## the aqueous cleavage of the Sc-O bond of ScF2(H2O)-OSc(OH)2(H2O) (a cluster model of Sc2O3) by HF, 3 further explicit waters, etchant at 1 mol/L, a path on which the metal first binds the new group
LC-ωPBE-D3(BJ)/SMD//B3LYP-D4 results
remark: this method missed its lab check; rough, as its top isn't a saddle; the metal has fewer neighbors than in many solids, so may react far more easily than its film; the metal may hold too few waters; ωB97M-V's barriers on metals are below measured ones; forms with a further bridge, which can be much lower, were left out
Gibbs free energy barrier at 25 °C (largest rise from the reactants or any preceding minimum): 46.7 kJ/mol
log10(k_Eyring/s⁻¹) per bond at 25 °C with 1 mol/L etchant: 4.6

## aqueous-phase Si–O bond-breaking reaction between NH₃ and Si(OH)₃-OH, explicit solvation by 3 further H2O, 1 mol dm⁻³ etchant, associative mechanism as an alternative to the lowest route found
ωB97M-V/C-PCM//B3LYP-D4 results
remark: this method missed its lab check
Gibbs free energy barrier at 25 °C (largest rise from the reactants or any preceding minimum): 110.3 kJ/mol

## aqueous cleavage of the Si-N bond of Si(SiH3)(NH2)2-NHSiH3 (a cluster model of silicon-rich nitride) by HF, explicit solvation by 3 further H2O, 1 mol dm⁻³ etchant, associative mechanism as an alternative to the lowest route found
LC-ωPBE-D3(BJ)/SMD//B3LYP-D4 results
remark: this method missed its lab check; ωB97M-V's Si-N barriers are far below those from measured etch rates
Gibbs free energy barrier at 25 °C (largest rise from the reactants or any preceding minimum): 71.5 kJ/mol

## the aqueous cleavage of the Si-N bond of Si(OH)-NH at a corner of the cage Si4(NH)6, whose other corners bear H (a cluster model of silicon nitride) by HF with H3O⁺, 3 further explicit waters, etchant at 1 mol/L, its parts already together, direct path with no adduct
ωB97M-V/C-PCM//B3LYP-D4 results
remark: this method missed its lab check; ωB97M-V's Si-N barriers are far below those from measured etch rates
Gibbs free energy barrier at 25 °C (largest rise from the reactants or any preceding minimum): 14.1 kJ/mol
common logarithm of the transition-state theory (TST) rate per bond per second with 1 molar pre-associated etchant at 25 °C: 10.3

## hydrolytic cleavage of the Si-Si bond of Si(SiH₃)₂(OH)-SiH₃ in liquid water (cluster model for Si), 4 additional explicit water molecules, pure water, associative mechanism
LC-ωPBE-D3(BJ)/SMD//B3LYP-D4 results
remark: this method missed its lab check
Gibbs free energy barrier at 25 °C (largest rise from the reactants or any preceding minimum): 114.2 kJ/mol
lg(k/s⁻¹) per bond from Eyring theory in pure H2O at 25 °C: -7.2

## Si–O bond-breaking step in the wet etching of SiO₂ (modeled by the Si(OSiH₃)₃-OH cluster) by aqueous HF with acetic acid, reactants plus 3 explicit H2O, preformed etchant complex conc. 1 M, associative mechanism
LC-ωPBE-D3(BJ)/SMD//B3LYP-D4 results
remark: this method missed its lab check
Gibbs free energy barrier at 25 °C (largest rise from the reactants or any preceding minimum): 57.8 kJ/mol
common logarithm of the transition-state theory (TST) rate per bond per second with 1 molar pre-associated etchant at 25 °C: 2.7

## the aqueous cleavage of the Si-O bond of Si(OH)3-OSi(OH)3 (a cluster model of SiO2) by HF2⁻, no further explicit waters, etchant at 1 mol/L, associative path
r2SCAN-D4/SMD//B3LYP-D4 results
remark: this method missed its lab check; with so few waters the separated reactants lie too high, so the etchant seems too reactive
Gibbs free energy barrier at 25 °C (largest rise from the reactants or any preceding minimum): 46.0 kJ/mol
log10(k_Eyring/s⁻¹) per bond at 25 °C with 1 mol/L etchant: 4.7

## aqueous cleavage of the Si-O bond of Si-OH at a corner of the cube Si8O12, whose other corners bear H (a cluster model of SiO2) by HF, explicit solvation by 3 further H2O, 1 mol dm⁻³ etchant, by an associative mechanism
ωB97M-V/C-PCM//B3LYP-D4 results
remark: this method missed its lab check
Gibbs free energy barrier at 25 °C (largest rise from the reactants or any preceding minimum): 47.8 kJ/mol
log10(k_Eyring/s⁻¹) per bond at 25 °C with 1 mol/L etchant: 4.4

## the aqueous cleavage of the Sn-O bond of Sn(OH)3-OSi(OH)3 (a cluster model of a silicate of Sn) by F⁻, 3 further explicit waters, etchant at 1 mol/L, a path on which the metal first binds the new group
LC-ωPBE-D3(BJ)/SMD//B3LYP-D4 results
remark: this method missed its lab check; the metal has fewer neighbors than in many solids, so may react far more easily than its film; the metal may hold too few waters; ωB97M-V's barriers on metals are below measured ones; forms with a further bridge, which can be much lower, were left out
Gibbs free energy barrier at 25 °C (largest rise from the reactants or any preceding minimum): 34.2 kJ/mol
log10(k_Eyring/s⁻¹) per bond at 25 °C with 1 mol/L etchant: 6.8

## Ge-O bond breaking by F⁻(aq) in GeO₂ modeled as a GeCl₂(OH)-OGeH₃ cluster, explicit solvation by 3 further H2O, 1 mol dm⁻³ etchant, by an associative mechanism
PBE0-D3(BJ)/SMD//B3LYP-D4 results
remark: this method missed its lab check
Gibbs free energy barrier at 25 °C (largest rise from the reactants or any preceding minimum): 37.5 kJ/mol
log10(k_Eyring/s⁻¹) per bond at 25 °C with 1 mol/L etchant: 6.2

## aqueous-phase Si–N bond breaking by H₃PO₄ in silicon nitride modeled by the Si(OH)₃-NH₂ cluster, 1 further explicit water, etchant at 1 mol/L, associative path
ωB97M-V/C-PCM//B3LYP-D4 results
remark: this method missed its lab check; ωB97M-V's Si-N barriers are far below those from measured etch rates
Gibbs free energy barrier at 25 °C (largest rise from the reactants or any preceding minimum): 17.7 kJ/mol
log10(k_Eyring/s⁻¹) per bond at 25 °C with 1 mol/L etchant: 9.7

## GeF₃-H + H₂O₂ reaction (Ge–H oxidation, aqueous), 3 more waters included explicitly, 1 mol dm⁻³ etchant, oxidation proceeds stepwise
DLPNO-CCSD(T)/CBS//B3LYP-D4 plus ωB97M-V/SMD solvation results
remark: this method missed its lab check; ωB97M-V's barriers for Ge and SiGe are far above those from measured etch rates
Gibbs free energy barrier at 25 °C (largest rise from the reactants or any preceding minimum): 125.3 kJ/mol
log10(k_Eyring/s⁻¹) per bond at 25 °C with 1 mol/L etchant: -9.2

## Si nitride Si-N bond cleavage by OH⁻ (Si(NHSiH₃)₂(NH₂)-NH₂ cluster, aqueous phase), explicit solvation by 3 further H2O, 1 mol dm⁻³ etchant, by an associative mechanism
ωB97M-V/SMD//B3LYP-D4 results
remark: this method missed its lab check; ωB97M-V's Si-N barriers are far below those from measured etch rates
Gibbs free energy barrier at 25 °C (largest rise from the reactants or any preceding minimum): 59.1 kJ/mol
log10(k_Eyring/s⁻¹) per bond at 25 °C with 1 mol/L etchant: 2.4
log10 of the bimolecular Eyring rate constant per bond (L mol⁻¹ s⁻¹, 25 °C, dilute limit): 2.4

## the aqueous oxidation of the Si-Si bond of Si(SiH3)(OH)F-SiH3 (a cluster model of silicon) by HO2⁻, 3 further explicit waters, etchant at 1 mol/L, multistep oxidation
PBE0-D3(BJ)/SMD//B3LYP-D4 results
remark: this method missed its lab check
Gibbs free energy barrier at 25 °C (largest rise from the reactants or any preceding minimum): 43.5 kJ/mol
log10(k_Eyring/s⁻¹) per bond at 25 °C with 1 mol/L etchant: 5.2

## aqueous cleavage of the Si-N bond of Si(OH)3-NH2 (a cluster model of silicon nitride) by water (helped by NH4⁺), explicit solvation by 3 further H2O, 1 mol dm⁻³ etchant, associative mechanism as an alternative to the lowest route found
r2SCAN-D4/SMD//B3LYP-D4 results
remark: this method missed its lab check; a structure keeps a stray imaginary mode; ωB97M-V's Si-N barriers are far below those from measured etch rates
Gibbs free energy barrier at 25 °C (largest rise from the reactants or any preceding minimum): 35.2 kJ/mol

## the aqueous cleavage of the Si-Si bond of Si(OH)3-SiH3 (a cluster model of silicon) by F⁻, 4 further explicit waters, etchant at 1 mol/L, associative path
LC-ωPBE-D3(BJ)/SMD//B3LYP-D4 results
remark: this method missed its lab check
Gibbs free energy barrier at 25 °C (largest rise from the reactants or any preceding minimum): 65.0 kJ/mol
log10(k_Eyring/s⁻¹) per bond at 25 °C with 1 mol/L etchant: 1.4